Calculated properties

unsupported 8-cation-layer Hf0.5Zr0.5O2 (110) slab cleaved from the monoclinic P21/c phase, Hf and Zr in alternate planes, with 1 H2O taken up on each face per 38 Å² cell; r2SCAN+rVV10 (remark: not checked against measurements; sensitive to the arrangement of H); mean bond length in cation plane 7 from the higher-E_vac surface: 2.135 Å; mean bond length in cation plane 8 from the higher-E_vac surface: 2.090 Å
isolated slab with 12 metal-atom layers built from bulk ferroelectric Pca21 HfO2 in the (101) orientation, polar axis c, with 3 H2O taken up on each face and 1 × (H⁺ taken off on the positive face and H⁺ added on the negative face) per 36 Å² cell; r2SCAN+rVV10 (remark: not checked against measurements); average nearest-neighbour bond length in cation plane 7 starting from the polarisation's positive face: 2.131 Å; average nearest-neighbour bond length in cation plane 8 starting from the polarisation's positive face: 2.131 Å; average nearest-neighbour bond length in cation plane 9 starting from the polarisation's positive face: 2.131 Å; average nearest-neighbour bond length in cation plane 10 starting from the polarisation's positive face: 2.131 Å; average nearest-neighbour bond length in cation plane 11 starting from the polarisation's positive face: 2.133 Å; average nearest-neighbour bond length in cation plane 12 starting from the polarisation's positive face: 2.111 Å
isolated slab with 8 metal-atom layers built from bulk ferroelectric Pca21 ZrO2 in the (101) orientation, polar axis c, with 2 H2O taken up on each face per 37 Å² cell; r2SCAN+rVV10 (remark: not checked against measurements; it may have no barrier to the lower form; only metastable); average nearest-neighbour bond length in cation plane 7 starting from the polarisation's positive face: 2.133 Å; average nearest-neighbour bond length in cation plane 8 starting from the polarisation's positive face: 2.121 Å
substrate-free (010) film of beta-Ga2O3 (C2/m) made up of 10 cationic layers, indexed on a 12.2 × 3.0 × 5.8 Å cell, with 2 × (O replaced by 2 F) on each face per 69 Å² cell; r2SCAN+rVV10 (remark: not checked against measurements); mean bond length in cation plane 7 from the higher-E_vac surface: 1.929 Å; mean bond length in cation plane 8 from the higher-E_vac surface: 1.925 Å; mean bond length in cation plane 9 from the higher-E_vac surface: 1.935 Å; mean bond length in cation plane 10 from the higher-E_vac surface: 1.892 Å